DFT results

When Bi₃IrSi₄Te₁₂ [R3] is calculated with r2SCAN+rVV10, the formation energy is -0.19 eV per atom.

When Ir₂Mo₄N₃ (iridium molybdenum nitride) [P6₃/mmc] is calculated with DFT (r2SCAN), the formation energy is -0.40 eV per atom.

When TiTa3O6 [R-3] is calculated with DFT (r2SCAN), the formation energy is -2.79 eV per atom.

When In₂Ta₃S₆ (indium tantalum sulfide) [P6̄2m] is calculated with DFT (r2SCAN), the formation energy is -1.06 eV per atom.

When CdSe₂ (cadmium selenide) [Pnnm] is calculated with r2SCAN+rVV10, the formation energy is -0.42 eV per atom.

We ran DFT (r2SCAN) on Mn₃Co intermetallic [P4/mmm] and found that its formation energy is -0.10 eV per atom.

When Ba₂H₂MgO₂ [I4/mmm] is calculated with hybrid DFT (HSE06), the formation energy is -1.72 eV per atom.

We ran DFT (r2SCAN) on Zr2O [P-3m1] (no spin) and found that its formation energy is -1.91 eV per atom.

We ran DFT (r2SCAN) on Ca₃LiMg₃S₇SeY [R3m] and found that its formation energy is -2.04 eV per atom.

We ran r2SCANh on O₃₂RaSc₁₅YZn₇ [R3m] and found that its formation energy is -3.23 eV per atom.

We ran r2SCAN+rVV10 on CsAgHfSe₃ (cesium silver hafnium selenide) [P2₁/m] and found that its formation energy is -1.27 eV per atom.

When TaW₂Os intermetallic [P4/nmm] is calculated with revTPSS, the formation energy is -0.02 eV per atom.

When Lu14Si14O47 [Cm] is calculated with DFT (r2SCAN), the formation energy is -3.40 eV per atom.

We ran r2SCAN+rVV10 on Pt₂ZnAl intermetallic [P4/mmm] and found that its formation energy is -0.83 eV per atom.

When CaY₂O₄ (calcium yttrium oxide) [Fd3̄m] is calculated with r2SCANh, the formation energy is -3.64 eV per atom.

When CsNi3B3 [Cmcm] is calculated with DFT (r2SCAN), the formation energy is -0.15 eV per atom.